PET-OMAD-S (machine-learned potential) run on TaSTe [#216], (001) surface, d_slab = 10.6 Å finished: specific surface energy = 0.4 J/m2
PBE run on GaInPSb [#156], (11-20) surface, d_slab = 6.3 Å (remark: doubtful: it includes the strain energy of another functional's geometry) finished: specific surface energy = 0.3 J/m2